DFT-r2SCAN run on Ir2PdZn6 [P-31m, trigonal] finished: magnitude of e²qQ/h at the Zn site = 10.3 MHz, highest zero-field quadrupole resonance frequency of the Zn nuclei = 2.82 MHz
r2SCAN shifted to the HSE06 gap run on F5OPRb2 [I4mm, tetragonal] finished: n(E ⊥ c) at 589 nm = 1.43, index of refraction along c at a wavelength of 589 nm = 1.44